Computed values

## unsupported (0001) nanosheet of 3 cation layers taken from the wurtzite polymorph of ZnO (P6_3mc), 2×2 cell, with 2 × (F⁻ added on the positive face and H⁺ added on the negative face) per 36 Å² cell
r2SCAN on r2SCAN+rVV10 geometries results
remark: not checked against measurements
surface energy σ (mean of both faces, relative to the crystal and free HF at 0 K): 0.32 J m-2
0 K formation energy E_form relative to wurtzite bulk (P63mc) and HF(g): 119.0 meV per cation

## β-Ga2O3, P substituting for Ga (P_Ga), tetrahedral Ga site, charge +2, no free-carrier scattering, 1e20 defects/cm³, averaged over directions
HSE06 (partly with r2SCAN force constants) + T-matrix and Boltzmann transport results
remark: the same calculation in r2SCAN missed its lab check on dopants that give free carriers
phonon thermal conductivity at 300 K with the defect's mass mismatch but unchanged force constants: 15.9 W m⁻¹ K⁻¹

## TlTe (I4/mcm), r2SCAN structure
r2SCAN + spin-orbit coupling results
remark: without dispersion, so weakly bound layers or chains may lie too far apart
a-axis ρ₀λ figure of merit in the constant-mean-free-path approximation: 141 ×10⁻¹⁶ Ω m²
(ρ₀λ)_c, constant mean free path: 27.9 ×10⁻¹⁶ Ω m²
ρ·λ (constant-MFP model, with ρ taken as 3/Tr σ): 59.9 ×10⁻¹⁶ Ω m²

## Al/Rh-terminated RhAl(110) with adsorbed cyclo-CH2CH2CH2CH2CH2
rev-vdW-DF2 results
remark: this method missed its lab check on binding energies
adsorption free energy in the harmonic approximation at 200 °C and 10 Pa: 0.58 eV
adsorption free energy in the harmonic approximation at 300 °C and 10 Pa: 0.83 eV
adsorption free energy in the harmonic approximation at 400 °C and 10 Pa: 1.07 eV

## ZrF4 (P2_1/c)
RPBE//rev-vdW-DF2 results
remark: not checked against measurements
ΔHf(298 K) from Zr(s) and F2(g, 1 bar), harmonic approximation: -3.531 eV/atom

## gaseous 1,3-C4H6, name: 1,3-butadiene
binary-encounter-Bethe (BEB) theory on Hartree-Fock orbitals with an ωB97M-V threshold results
remark: not checked against measurements
total electron ionization cross section at 10 eV: 0.190 Å²
total electron ionization cross section at 12 eV: 0.567 Å²
total electron ionization cross section at 15 eV: 1.43 Å²
total electron ionization cross section at 20 eV: 3.35 Å²
total electron ionization cross section at 30 eV: 6.36 Å²
total electron ionization cross section at 50 eV: 8.91 Å²

## bixbyite In2O3, C substituting for O (C_O), charge +4, C relaxed off the site, like an interstitial beside a vacancy, no free-carrier scattering, 1e20 defects/cm³
HSE06 (partly with r2SCAN force constants) + T-matrix and Boltzmann transport results
remark: the same calculation in r2SCAN missed its lab check on dopants that give free carriers; the defect's scattering is probably a little low; the change in the bonds probably reaches beyond the atoms calculated; rough, as an atom is too loosely held to be harmonic
phonon thermal conductivity at 300 K with defect-induced force-constant changes but no mass difference: 8.60 W m⁻¹ K⁻¹

## amorphous InGaZnO4 with 6.9×10¹⁴ OH/cm², reaction MoO2Cl2 → MoO2Cl* + Cl* at a full inhibitor layer of butanethiol (bound by BuSH + OH* → C4H9S* + H2O; 5.2 per nm²), 1.16 nm² cell, gas at 10 Pa
transition-state theory on optB88-vdW//r2SCAN+rVV10 results
remark: not checked against measurements; an unconfirmed saddle; one patch of a glass that a learned potential made; the product can fall back, so it assumes a further step that takes 1 s; the slab has a lower form; with estimated vibrations
log10 of the site-normalised net rate (s⁻¹) at 250 °C, parallel reactions not considered: -14.3
log10 of the site-normalised net rate (s⁻¹) at 400 °C, parallel reactions not considered: -14.0
log10 of the site-normalised net rate (s⁻¹) at 550 °C, parallel reactions not considered: -13.8

## Ir(acac)2(ads) on Ir(211), acac: acetylacetonate
r2SCAN+rVV10//rev-vdW-DF2 results
remark: the same calculation in rev-vdW-DF2 missed its lab check
formation energy relative to Ir(s), CH4(g), H2O(g) and H2(g): 8.09 eV

## amorphous SiO2 with 4.1 OH per nm², reaction AcOH → OAc* + H* (by O-H scission, opening one of the surface's Si-O bonds; AcOH = acetic acid), 1.45 nm² cell
rev-vdW-DF2//r2SCAN+rVV10 results
remark: not checked against measurements; one patch of a glass that a learned potential made; the slab has a lower form
energy of the adsorbed products relative to the separated reactants: -0.66 eV

## amorphous In-Ga-Zn-O (In:Ga:Zn = 2:1:1), O atom (bonded to 1 In and 2 Ga; 3.17 Å from the defect) at an O vacancy holding two H (charge 0; as two H on metals; the missing O was bonded to 4 In; nearest metals In at 1.9 Å, In at 2.4 Å, In at 2.6 Å, In at 3.5 Å and In at 3.6 Å)
LAK on r2SCAN geometries results
remark: such values missed their lab check; a learned potential made the glass; includes a lasting rearrangement of the glass
¹⁷O QCC (C_Q): 4.87 MHz

## amorphous In-Ga-Zn-O (In:Ga:Zn = 1:3:2), O atom (neighbours Ga at 1.93 Å (which has 4 O), Ga at 1.96 Å (3 O), Ga at 2.01 Å (4 O), In at 2.41 Å (5 O); 2.36 Å from the defect) at an O vacancy (charge 0; the missing O was bonded to 3 Ga; nearest metals Ga at 1.4 Å, Ga at 1.7 Å, Ga at 2.1 Å, Ga at 3.5 Å and Ga at 3.5 Å)
LAK ΔSCF on r2SCAN geometries results
remark: not checked against measurements; a learned potential made the glass
O 1s XPS binding energy shift vs. the mean over O atoms in the defect-free film: 0.83 eV

## aqueous GeHF2-SiH3 + HF reaction (Ge–Si cleavage, SiGe cluster model), 3 further explicit waters, etchant at 1 mol/L, direct path with no adduct
ωB97M-V/SMD//B3LYP-D4 results
remark: this method missed its lab check; ωB97M-V's barriers for Ge and SiGe are far above those from measured etch rates
ΔG‡ at 25 °C (maximum rise in G from the reactants or any prior minimum): 186.1 kJ mol⁻¹
per-bond log10 TST rate (rate in s⁻¹) for 1 M etchant at T = 25 °C: -19.8
common logarithm of the per-bond second-order rate constant k2 in L mol⁻¹ s⁻¹ (Eyring theory, 25 °C, infinite dilution): -19.8

## polar o-phase (Pca21) Hf0.5Zr0.5O2 (100) film with 6 layers of metal ions and vacuum on both sides, polar axis c, Hf and Zr in alternate planes, 1×2 cell, bare, doped with 1 Ge for Hf per 51 Å² cell, dopants in the middle layers
r2SCAN on r2SCAN+rVV10 geometries results
remark: not checked against measurements; includes the doped film's leaving its phase; its sign can depend on which middle layer the dopants took
doping-induced shift in the vacuum-level offset (high-E_vac side minus low-E_vac side, as assigned before doping): -0.13 eV

## chlorinated m-HfO2(-111) with 9.2 Cl/nm², reaction Hf* + 4 Cl* + HBr(g) → Hf vacancy + HfCl3Br(g) + HCl(g) at a top Hf atom (originally bonded to 4 O and 3 Cl), 1.31 nm² cell
r2SCAN+rVV10 results
remark: this method missed its lab check on which materials etch; includes the strain of a crowded layer; may include a rearrangement of the surface
energy of the overall reaction per atom removed: 1.51 eV

## surface reaction SiCl2I2(ads) → SiClI2(ads) + Cl(ads) on C49-TiSi2(021) with Si termination (lattice parameters a < c < b)
harmonic transition-state theory on optB88-vdW//rev-vdW-DF2 results
remark: the same calculation in rev-vdW-DF2 missed its lab check on barriers; a lower path, on which other bonds change too, may exist
decadic logarithm of the forward rate coefficient in s⁻¹ at 200 °C: 6.9
decadic logarithm of the forward rate coefficient in s⁻¹ at 300 °C: 7.8
decadic logarithm of the forward rate coefficient in s⁻¹ at 400 °C: 8.5
reactive sticking coefficient at 300 °C (log10): -3.3

## gas-phase reaction AlH2(hfac) → Al(hfac) + H2, hfac: hexafluoroacetylacetonate
CCSD(T)//ωB97M-V results
remark: the same calculation in ωB97M-V missed its lab check on main-group barriers
enthalpy of activation at 298 K for a single step: 313.2 kJ mol⁻¹

## gas-phase addition reaction of VOCl3 with SiH4 giving VH(SiH3O)Cl3
transition-state theory with Eckart tunneling on r2SCAN-D4//ωB97X-D3(BJ) results
remark: not checked against measurements; may be far slower at low pressure
log10(k∞/cm³ molecule⁻¹ s⁻¹) at 100 °C: -27.5
log10(k∞/cm³ molecule⁻¹ s⁻¹) at 200 °C: -24.5
log10(k∞/cm³ molecule⁻¹ s⁻¹) at 300 °C: -22.5
log10(k∞/cm³ molecule⁻¹ s⁻¹) at 400 °C: -21.0

## the (001) surface of polar orthorhombic (Pca21) ZrO2, polar axis c, bare, lowest termination found, mean of both sides, with O²⁻ added on the polarization's positive face and O²⁻ taken off on its negative one
r2SCAN+rVV10 results
remark: not checked against measurements
surface energy: 2.13 J/m²

## MoF6 adsorbed on bare Co(0001), coverage 1.19 per nm², reacted: split into MoF5 (on Co) and F (on Co), 1 Mo-F bond opened
vdW-DF2 results
remark: the same calculation in r2SCAN+rVV10 missed its lab check; other products may be lower
reactive adsorption energy from the gas (negative if exothermic): -1.09 eV

## MoCl5 on 1 ML fcc-site H preadsorbed on Ru(0001), coverage 0.99 per nm², intact
vdW-DF2 results
remark: not checked against measurements
binding energy to the surface (negative if bound): -0.67 eV

## reaction of HF(aq) with the low-k SiOCH model cluster Si(CH3)2(OH)-OSi(OH)3 that cleaves the Si–O bond, 3 further explicit waters, etchant at 1 mol/L, associative path
LC-ωPBE-D3(BJ)/SMD//B3LYP-D4 results
remark: this method missed its lab check; the change with temperature is unreliable
per-bond log10 TST rate (rate in s⁻¹) for 1 M etchant at T = 80 °C: -1.8

## polar orthorhombic (Pca21) ZrO2 with Ca on 3.12% of the cation sites and Nb on 6.25% of the cation sites, stress-free, one quasi-random Zr29Nb2CaO64 cell
hybrid DFT (HSE06) results
remark: not checked against measurements
a-axis lattice constant: 5.271 angstrom
b lattice parameter: 5.053 angstrom
unit-cell edge c: 5.084 angstrom

## Pt(MeCp)(CH3) adsorbed on Si-terminated PtSi(011) (axes b < a < c)
optB88-vdW//rev-vdW-DF2 results
remark: the same calculation in rev-vdW-DF2 missed its lab check
formation energy E_f with respect to solid platinum and gaseous CH4 and H2: 5.81 eV